First-principles data

## PtTaS2Se2 [No. 10]
r2SCAN+D3(BJ) results
shortest distance from Se to its first shell of neighbours: 2.554 Å
longest distance from Se to its first shell of neighbours: 2.599 Å

## Bi2PbTe2Se2 [No. 10]
r2SCAN+rVV10 results
shortest distance from Se to its first shell of neighbours: 2.849 Å
longest distance from Se to its first shell of neighbours: 3.264 Å

## C7H4F2Se [No. 11]
HSE06+D3 results
shortest distance from Se to its first shell of neighbours: 1.815 Å
longest distance from Se to its first shell of neighbours: 1.815 Å

## Cd6SnS3Se4 [Cm]
DFT-r2SCAN results
shortest distance from Se to its first shell of neighbours: 2.744 Å
longest distance from Se to its first shell of neighbours: 2.955 Å

## ordered Hg0.5Zn0.5Se [No. 8]
DFT-HSE06 results
shortest distance from Se to its first shell of neighbours: 2.460 Å
longest distance from Se to its first shell of neighbours: 2.648 Å

## copper germanium selenide [No. 9]
DFT-PBEsol results
shortest distance from Se to its first shell of neighbours: 2.371 Å
longest distance from Se to its first shell of neighbours: 2.506 Å

## CdCu2SiS2Se2 [No. 5]
DFT-HSE06 results
shortest distance from Se to its first shell of neighbours: 2.288 Å
longest distance from Se to its first shell of neighbours: 2.652 Å

## ordered Sb2S0.5Se2.5 [No. 12]
DFT-r2SCAN results
shortest distance from Se to its first shell of neighbours: 2.559 Å
longest distance from Se to its first shell of neighbours: 3.587 Å

## TiHf2Se6 [No. 12]
HSE06+D3 results
shortest distance from Se to its first shell of neighbours: 2.556 Å
longest distance from Se to its first shell of neighbours: 2.670 Å

## PtTi2Se6 [No. 12]
r2SCAN+D3(BJ) results
shortest distance from Se to its first shell of neighbours: 2.511 Å
longest distance from Se to its first shell of neighbours: 2.564 Å

## CdZn4Se3Te2 [Cm]
DFT-HSE06 results
shortest distance from Se to its first shell of neighbours: 2.480 Å
longest distance from Se to its first shell of neighbours: 2.641 Å

## TaZr2HfSe8 [No. 10]
r2SCAN+D3(BJ) results
shortest distance from Se to its first shell of neighbours: 2.606 Å
longest distance from Se to its first shell of neighbours: 2.700 Å

## ordered TaSe0.25S2.75 [No. 6]
r2SCAN+D3(BJ) results
shortest distance from Se to its first shell of neighbours: 2.457 Å
longest distance from Se to its first shell of neighbours: 2.629 Å

## AgSe2O5 [C2/c]
r2SCAN+D3(BJ) results
shortest distance from Se to its first shell of neighbours: 1.675 Å
longest distance from Se to its first shell of neighbours: 1.831 Å

## Al2Se3S2 [Cm]
DFT-HSE06 results
shortest distance from Se to its first shell of neighbours: 2.445 Å
longest distance from Se to its first shell of neighbours: 2.836 Å

## Sr5N2Se2 [No. 12]
DFT-HSE06 results
shortest distance from Se to its first shell of neighbours: 3.050 Å
longest distance from Se to its first shell of neighbours: 3.240 Å

## Zn2Cd3Se3Te2 [No. 8]
DFT-r2SCAN results
shortest distance from Se to its first shell of neighbours: 2.460 Å
longest distance from Se to its first shell of neighbours: 2.684 Å

## Pt2NbSe4Te2 [No. 8]
r2SCAN+rVV10 results
shortest distance from Se to its first shell of neighbours: 2.444 Å
longest distance from Se to its first shell of neighbours: 2.667 Å

## C4H10Se [No. 4]
rVV10 results
shortest distance from Se to its first shell of neighbours: 1.491 Å
longest distance from Se to its first shell of neighbours: 1.491 Å